Simulation summary

According to one-shot HSE06 on r2SCAN+rVV10 orbitals and geometries, a free-standing wurtzite (P6_3mc) GaN(11-20) slab with 10 cation layers (with 3 H2O taken up on each face per 29 Å² cell) (remark: not checked against measurements; sensitive to the arrangement of H) has an ionisation potential shift relative to the clean slab (measured from the bulk valence band maximum, averaged over the two faces) of -0.39 eV. According to r2SCAN+rVV10, the reaction O-Zr(NEtMe)3* + H → O-Zr(NEtMe)2(NMeCHMe)* + H2 (hydrogen abstraction by a radical; following O-H* + Zr(NEtMe)4 → O-Zr(NEtMe)3* + HNEtMe; the grafted Zr is bonded to one O and one OH of the surface) on α-cristobalite SiO2(101) with 4.9 single silanols per nm² (1.63 nm² cell) has a ZPE(separated products) − ZPE(separated reactants) of -0.10 eV. At the binary-encounter-Bethe (BEB) theory on Hartree-Fock orbitals with an ωB97M-V threshold level, gaseous ZnCl(OH) (name: chloro(hydroxo)zinc) (remark: not checked against measurements) shows a ⟨σ_ion v⟩ for Maxwellian electrons at kT_e = 2 eV of 1e-16 m³/s, a ⟨σ_ion v⟩ for Maxwellian electrons at kT_e = 3 eV of 1.1e-15 m³/s and a ⟨σ_ion v⟩ for Maxwellian electrons at kT_e = 5 eV of 8.1e-15 m³/s. At the LAK on r2SCAN geometries level, an O atom (bonded to 4 Zn; 3.81 Å from the defect) at an O vacancy (charge +2; the missing O was bonded to 1 Ga and 3 Zn; nearest metals Zn at 1.8 Å, Zn at 2.1 Å, Zn at 2.3 Å, Ga at 2.5 Å and Zn at 3.2 Å) in amorphous Ga-Zn oxide (Ga:Zn = 1:5) (remark: such values missed their lab check; a learned potential made the glass) shows a C_Q(¹⁷O) of 3.04 MHz. At the DD-r2SCAN level, the Sn-vacancy pair (Sn_In–Va_O) in c-indium(III) oxide (on the In site with 6 O neighbours at a mean 2.19 Å, net spin 0 μB at charge +3 and 1 μB at charge +2) (remark: one charge is never the lowest (negative U); the pair isn't bound at some charges; such values missed their lab check) shows an optical ionization energy (vertical) for electron detrapping from charge +2 of 1.56 eV. At the PBEsol level, a 3-atom Fe cluster on a single sheet of h-BN (lowest form found, unreacted with the surface) (remark: the same calculation in r2SCAN+rVV10 missed its lab check) shows an energy gain per atom on clustering of isolated adatoms (positive if clustering is favourable) of 1.95 eV, an adatom detachment energy (one atom, final state an isolated adatom) of 3.22 eV, an energy per atom above the bulk-metal reference of 3.14 eV and a per-atom atomisation energy of the adsorbed cluster into gas-phase atoms, leaving the clean slab of 2.52 eV. At the PBEsol level, a (001)-stacked superlattice of perovskite-structured BaTiO3 and BaZrO3 (1 and 1 cation planes in turn, stress-free, space group Amm2, pseudocubic axes a ≤ b) (remark: not checked against measurements; the cell is polar, so this may be a frozen ferroelectric's response; its symmetry isn't settled) shows an ionic polarization P_ion (nominal charges) of 19.8 μC/cm². According to RPBE on rescaled r2SCAN geometries, the V_Mo–Cl complex in molybdenum phosphide (MoP) (P-6m2) (Cl next to 2 Mo and 6 P, including the vacancy's formation, Cl taken from HCl with release of H2, removed Mo referred to the pure element) (remark: not checked against measurements) has a dissolution energy neglecting zero-point vibrations of 6.16 eV and a solution energy with zero-point vibrational energy (ZPVE) evaluated at the r2SCAN level of 6.17 eV.